Computed values

* KZnSH (R-3m): DFT (PBEsol) elastic stiffness constant C13 22.71 GPa, elastic stiffness constant C33 51.94 GPa, elastic stiffness constant C44 26.42 GPa, Poisson's ratio (Hill) 0.253, longitudinal sound velocity vl (polycrystalline) 4.800 km/s, polycrystalline transverse sound velocity 2.759 km/s
* Cd5S2Se2Te (I-4m2): DFT (PBEsol) elastic stiffness constant C13 46.62 GPa, elastic stiffness constant C33 62.07 GPa, elastic stiffness constant C44 22.02 GPa, Poisson's ratio (Hill) 0.365, longitudinal sound velocity vl (polycrystalline) 3.681 km/s, polycrystalline transverse sound velocity 1.697 km/s
* Y2PdRh (P4/mmm): DFT (PBEsol) elastic stiffness constant C13 85.16 GPa, elastic stiffness constant C33 156.4 GPa, elastic stiffness constant C44 37.42 GPa, ħω_p (directional average) 5.465 eV, c-axis unscreened plasma energy 5.711 eV, orientationally averaged ρλ figure of merit 10.91 10⁻¹⁶ Ω m²
* Ti2NAs (R3m): DFT (PBEsol) elastic stiffness constant C13 135.1 GPa, elastic stiffness constant C33 357.2 GPa, elastic stiffness constant C44 158.4 GPa, ħω_p (directional average) 2.532 eV, Drude plasma frequency for light polarized in the basal plane 2.584 eV, c-axis unscreened plasma energy 2.425 eV